DFT results

* rhombohedral Ca₂PbBiO₆ [R3]: PBEsol R at 589 nm 22.00 %, 193 nm refractive index 2.534, Im(ñ) at 193 nm 1.192
* TiTaCo2Al4 [Pmm2], +1.5% biaxial strain in the (010) plane, other dimensions held: vdW-DF-C09 density of electronic states g(E) within roughly 0.2 eV on either side of the Fermi level 0.444 states/eV per atom
* tetragonal germanium(IV) selenide [I4̄2d], at 8 GPa: r2SCAN V/N 22.4 Å3/atom
* Ga2SnGeO7 [Cm]: MACE-MPA-0 (machine-learned potential) V/N 12.6 Å3/atom
* orthorhombic MnFe₂B₄ [Immm]: LDA (remark: doubtful) E_form -0.43 eV/atom
* tetragonal RhSi₄O₁₀ [P4/ncc]: BEEF-vdW (remark: doubtful) effective mass of electrons 4.07 mₑ
* rhombohedral Cu₂RhI₆ [R3̄]: r²SCAN+D3(BJ) E_form -0.44 eV/atom
* tetragonal HfMo₈ [I4/mmm]: PBEsol density of electronic states g(E) within roughly 0.2 eV on either side of the Fermi level 0.522 states/eV per atom, arithmetic mean of the Voigt and Reuss shear moduli 113.6 GPa, polycrystalline Young's modulus (Hill) 296.3 GPa, single-crystal elastic constant C11 438.4 GPa, single-crystal elastic constant C12 159.8 GPa, single-crystal elastic constant C13 154.5 GPa